r2SCAN+rVV10 run on stibnite Sb2S3, Ge incorporated on the Sb sublattice (Ge_Sb), 4c site, 5-fold coordinated by sulfur, average site–S distance 2.70 Å finished: Bader charge on Ge for defect charge state q = +1 = 1.38 e, Bader charge on Ge for defect charge state q = -1 = 0.90 e